Computed values

* MoCl5* dissociation to MoCl4* + Cl* on B/Mo(321) with 16.2 B atoms/nm², simulation cell of 1.11 nm² in the surface plane: rev-vdW-DF2 (remark: the search may have missed a lower arrangement of the layer) length of the breaking Mo-Cl bond in the transition state 3.38 Å, ν‡ (magnitude of the imaginary frequency, fixed slab) 45 1/cm, net atomic Bader charges summed over the adsorbate in the transition state -1.33 e, ZPE correction to the forward barrier -0.01 eV